* LuZrCo2 [Fm-3m, cubic]: r2SCAN ferromagnetic stabilization energy at fixed geometry 74.1 meV per magnetic atom, change in the magnetic energy difference (antiparallel minus parallel) per 1% volume increase -0.45 meV per magnetic atom, relative volume excess of the ferromagnetic state over the antiparallel spin state -0.18 %, FM/AFM ratio of local magnetic moment magnitudes 1.16